Calculated properties

When an isolated system of one neutral fluorine atom and one neutral iodine atom (energies in the center-of-mass system, collision at zero impact parameter, lowest state found) is calculated with scalar-relativistic ωB97M-V (remark: not checked against measurements), the classical turning point at 1 eV is 1.515 Å, the classical turning point at 3 eV is 1.456 Å, the classical turning point at 10 eV is 1.331 Å, the classical turning point at 30 eV is 1.165 Å, the classical turning point at 100 eV is 0.946 Å and the classical turning point at 300 eV is 0.717 Å.
We ran scalar-relativistic ωB97M-V on an isolated pair of neutral Te atoms (lowest electronic state found, head-on collision, by centre-of-mass energy) (remark: not checked against measurements) and found that its classical turning point at 1 eV is 2.063 Å, its classical turning point at 3 eV is 1.984 Å, its classical turning point at 10 eV is 1.816 Å, its classical turning point at 30 eV is 1.584 Å, its classical turning point at 100 eV is 1.279 Å and its classical turning point at 300 eV is 1.013 Å.
When an isolated system of one neutral sodium atom and one neutral tin atom (energies in the center-of-mass system, collision at zero impact parameter, lowest state found) is calculated with scalar-relativistic PBE0 (remark: not checked against measurements), the classical turning point at 1 eV is 2.065 Å, the classical turning point at 3 eV is 1.875 Å, the classical turning point at 10 eV is 1.565 Å, the classical turning point at 30 eV is 1.272 Å, the classical turning point at 100 eV is 0.994 Å and the classical turning point at 300 eV is 0.748 Å.
When an isolated system of one neutral xenon atom and one neutral gold atom (energies in the center-of-mass system, collision at zero impact parameter, lowest state found) is calculated with scalar-relativistic r2SCAN (remark: not checked against measurements), the classical turning point at 1000 eV is 0.778 Å and the classical turning point at 3000 eV is 0.572 Å.
When an isolated system of one neutral scandium atom and one neutral xenon atom (energies in the center-of-mass system, collision at zero impact parameter, lowest state found) is calculated with scalar-relativistic ωB97M-V (remark: not checked against measurements), the classical turning point at 1 eV is 2.591 Å, the classical turning point at 3 eV is 2.229 Å, the classical turning point at 10 eV is 1.865 Å, the classical turning point at 30 eV is 1.533 Å, the classical turning point at 100 eV is 1.177 Å and the classical turning point at 300 eV is 0.882 Å.
When an isolated system of one neutral aluminum atom and one neutral silicon atom (energies in the center-of-mass system, collision at zero impact parameter, lowest state found) is calculated with scalar-relativistic Hartree-Fock (remark: not checked against measurements), the classical turning point at 1 eV is 1.861 Å, the classical turning point at 3 eV is 1.733 Å, the classical turning point at 10 eV is 1.480 Å, the classical turning point at 30 eV is 1.161 Å, the classical turning point at 100 eV is 0.827 Å and the classical turning point at 300 eV is 0.601 Å.
When an isolated system of one neutral scandium atom and one neutral selenium atom (energies in the center-of-mass system, collision at zero impact parameter, lowest state found) is calculated with scalar-relativistic CCSD(T) (remark: not checked against measurements), the classical turning point at 1000 eV is 0.538 Å and the classical turning point at 3000 eV is 0.3727 Å.
When an isolated neutral B–B atom pair (energies in the center-of-mass system, collision at zero impact parameter, lowest state found) is calculated with scalar-relativistic LDA (remark: not checked against measurements), the classical turning point at 1 eV is 1.123 Å, the classical turning point at 3 eV is 1.071 Å, the classical turning point at 10 eV is 0.936 Å, the classical turning point at 30 eV is 0.718 Å, the classical turning point at 100 eV is 0.4613 Å and the classical turning point at 300 eV is 0.2974 Å.